Simulation summary

beta-Ga2O3, Fe_Ga–S_O pair, most stable configuration of each charge state by DD-r2SCAN (remark: not checked against measurements) => relaxation volume (charge -1, Fermi level at the valence band top) 15.4 Å³, relaxation volume (charge -1, Fermi level at the conduction band bottom) 8.3 Å³
RhSi (Pnma), S bound to the Si vacancy, S with 6 Rh and 2 Si neighbors by r2SCAN meta-GGA (remark: rough, from a coarse k-mesh) => relaxation volume 1.6 Å³
baddeleyite-type HfO2, Sc_Hf–H_i pair, most stable configuration of each charge state by HSEsol (remark: not checked against measurements) => relaxation volume (charge 0) -0.1 Å³, slope of the formation energy with tensile biaxial strain in the (001) plane (charge 0) -33 meV/%, slope of the formation energy with tensile strain under uniaxial stress along [100] (charge 0) -19 meV/%
cubic BAs (F-43m), interstitial Au, in the lowest form on its migration path by DFT (PBEsol) (remark: not checked against measurements) => relaxation volume (charge +1, Fermi level at the valence band top) 26.5 Å³, relaxation volume (charge +1, Fermi level at the conduction band bottom) 25.4 Å³
Si, Bi_Si–F_i pair, most stable configuration of each charge state by DD-r2SCAN => relaxation volume (charge 0) 23.1 Å³, slope of the formation energy with tensile biaxial strain in the (001) plane (charge 0) -181 meV/%, slope of the formation energy with tensile strain under uniaxial stress along [110] (charge 0, minimum over orientations) -86 meV/%, slope of the formation energy with tensile strain under uniaxial stress along [110] (charge 0, maximum over orientations) -84 meV/%
Au, Re_Au–v_Au pair, in the most stable geometry along its diffusion pathway by RPBE (remark: the same calculation in PBEsol missed its lab check) => relaxation volume -10.3 Å³
cassiterite (SnO2), point defect Ni_Sn, most stable configuration of each charge state by r2SCAN meta-GGA (remark: not checked against measurements) => relaxation volume (charge 0) -10.2 Å³, slope of the formation energy with tensile biaxial strain in the (001) plane (charge 0) 138 meV/%, slope of the formation energy with tensile strain under uniaxial stress along [100] (charge 0) 28 meV/%
C-type Y2O3, Hf_Y–O_i pair, most stable configuration of each charge state by HSE06 hybrid DFT (remark: not checked against measurements) => relaxation volume (charge -2, Fermi level at the valence band top) 4.1 Å³, relaxation volume (charge -2, Fermi level at the conduction band bottom) -5.2 Å³